DFT results

formula, system, functional, remark, "core-level Mo 3d5/2 binding energy (from the Fermi level, calibrated to one measured line) [eV]", core-level Mo 3d5/2 binding-energy shift (relative to the substrate's own line) [eV]
half-monolayer (2×1) phase of O in triply coordinated sites on Mo(110), "surface Mo atom (bonded to H, O and 10 Mo, and to Si of the adsorbate; 1.1 Å below the adsorbate-free surface's top heavy atom) beside reacted trisilylamine (split into H6NSi3 (on Mo and O) and 3 × H (on Mo)), areal coverage of 0.89 per square nanometer", PBEsol ΔSCF on r²SCAN+rVV10 geometries, "its lab check passed, but had no case like this; other products may be lower", 227.92, 0.02